Simulation summary

crystal	space group	system	theory	remark	result
Ag-Au compound Ag5Au3	P4/mmm	-	r2SCAN meta-GGA	-	electronic DOS in a window of about ±0.2 eV centered on the Fermi energy 0.244 states/eV per atom
Lu-Hg-Sn compound LuHgSn2	P4/nmm	in the LuGaSn2 lattice	r2SCAN+rVV10+SOC	doubtful	electronic DOS in a window of about ±0.2 eV centered on the Fermi energy 0.369 states/eV per atom
Pt-Cu compound Pt2Cu	Fd-3m	-	HSE06 hybrid DFT	-	electronic DOS in a window of about ±0.2 eV centered on the Fermi energy 0.290 states/eV per atom
Pb	Im-3m	[001] axis strained uniaxially by +1%	DFT-LDA	-	electronic DOS in a window of about ±0.2 eV centered on the Fermi energy 0.559 states/eV per atom; average electron speed at the Fermi level 13.75 10⁵ m/s; strain energy -0.286 meV/atom; uniaxial stress (tension positive) -0.278 GPa
V-Pd compound V5Pd	P4/mmm	+0.8% equibiaxial strain in (001)	GGA-PBEsol	-	electronic DOS in a window of about ±0.2 eV centered on the Fermi energy 1.113 states/eV per atom; strain energy 1.313 meV/atom; average in-plane normal stress (+ tensile, − compressive) 2.300 GPa
C2CuN2Se2	C2/m	pressure: 2 GPa	r2SCAN+D3(BJ)	doubtful	electronic DOS in a window of about ±0.2 eV centered on the Fermi energy 0.332 states/eV per atom; largest on-site spin moment 0.000 μ_B
Mn2Rh3Sb	P-3m1	-1.5% biaxial strain in the (0001) plane	GGA-PBEsol	-	electronic DOS in a window of about ±0.2 eV centered on the Fermi energy 0.592 states/eV per atom; near-EF spin polarization -6.90 %; largest on-site spin moment 3.716 μ_B; magnetocrystalline anisotropy K per atom (K > 0 for an easy axis) 0.066 meV/atom; magnetocrystalline anisotropy energy per unit volume (positive values favor an easy axis) 0.734 MJ/m³; orbital moment of the most magnetic element 0.021 μ_B
V2WS4Te2	P3m1	-	r2SCAN+D3(BJ)	-	electronic DOS in a window of about ±0.2 eV centered on the Fermi energy 0.309 states/eV per atom; near-EF spin polarization -4.69 %; largest on-site spin moment 1.074 μ_B
Sc-Cr-W compound ScCrW4	Cm	pressure: 1.5 GPa	DFT-LDA	-	electronic DOS in a window of about ±0.2 eV centered on the Fermi energy 0.723 states/eV per atom
Co-Ag-Cu compound Co2Ag3Cu3	Amm2	-	r2SCAN meta-GGA	-	electronic DOS in a window of about ±0.2 eV centered on the Fermi energy 0.426 states/eV per atom; near-EF spin polarization -35.50 %; largest on-site spin moment 1.876 μ_B
V5CN4	R-3m	-	DFT-LDA	-	electronic DOS in a window of about ±0.2 eV centered on the Fermi energy 0.761 states/eV per atom
hcp Al	P63/mmc	strained +5.4% in shear between [0001] and [11-20]	LAK	-	electronic DOS in a window of about ±0.2 eV centered on the Fermi energy 0.379 states/eV per atom; average electron speed at the Fermi level 14.93 10⁵ m/s
Co3Ag3Sn2	P-4m2	-	HISS	-	electronic DOS in a window of about ±0.2 eV centered on the Fermi energy 0.195 states/eV per atom; near-EF spin polarization 4.26 %; largest on-site spin moment 1.959 μ_B
scandium chromium nitride (Sc3CrN)	Pm-3m	-	HSE06 hybrid DFT	not the ground state	electronic DOS in a window of about ±0.2 eV centered on the Fermi energy 0.263 states/eV per atom; near-EF spin polarization -30.07 %; Voigt–Reuss–Hill shear modulus 73.48 GPa; Young's modulus (Voigt–Reuss–Hill average) 179.0 GPa; second-order elastic constant C11 189.4 GPa; second-order elastic constant C12 63.94 GPa
titanium boride (TiB)	Pnma	+2.4% equibiaxial strain in (010)	mBEEF	-	electronic DOS in a window of about ±0.2 eV centered on the Fermi energy 0.497 states/eV per atom
IrPd8	I4/mmm	-	GGA-PBEsol	-	electronic DOS in a window of about ±0.2 eV centered on the Fermi energy 2.013 states/eV per atom
Zr3GeAs	Cmcm	-	GGA-PBEsol	-	electronic DOS in a window of about ±0.2 eV centered on the Fermi energy 0.759 states/eV per atom; Voigt–Reuss–Hill shear modulus 37.43 GPa; Young's modulus (Voigt–Reuss–Hill average) 101.8 GPa; isotropic Poisson ratio (VRH) 0.359; speed of sound (longitudinal, polycrystalline) 4.997 km/s; polycrystalline transverse sound velocity 2.343 km/s
tantalum vanadium carbide (Ta3VC4)	Pm-3m	ε = +1.6% along [001], all other strain components zero	GGA-PBEsol	-	electronic DOS in a window of about ±0.2 eV centered on the Fermi energy 0.448 states/eV per atom; strain energy 4.748 meV/atom; uniaxial stress (tension positive) 9.972 GPa
Co-Pt-Ga compound CoPtGa8	Cmmm	in the CoPtSn8 lattice	r2SCAN meta-GGA	-	electronic DOS in a window of about ±0.2 eV centered on the Fermi energy 0.591 states/eV per atom
Nb-Ni compound NbNi	P4/mmm	-	r2SCAN meta-GGA	-	electronic DOS in a window of about ±0.2 eV centered on the Fermi energy 0.905 states/eV per atom; average electron speed at the Fermi level 4.431 10⁵ m/s
Mo-Rh-Ni compound Mo7RhNi2	P3m1	-	PBEsol+SOC	-	electronic DOS in a window of about ±0.2 eV centered on the Fermi energy 1.014 states/eV per atom
Nb-Ir-Ga compound NbIrGa5	P4/mmm	pressure: 15 GPa	rev-vdW-DF2	-	electronic DOS in a window of about ±0.2 eV centered on the Fermi energy 0.433 states/eV per atom
palladium indium chloride (PdInCl6)	P-1	-	r2SCAN meta-GGA	doubtful: the average over energy may be far from the value at the Fermi level itself, and can even change the other way	electronic DOS in a window of about ±0.2 eV centered on the Fermi energy 0.618 states/eV per atom
TiVCr2N4	Pmmm	-	LAK	-	electronic DOS in a window of about ±0.2 eV centered on the Fermi energy 0.469 states/eV per atom; near-EF spin polarization 4.16 %; largest on-site spin moment 2.720 μ_B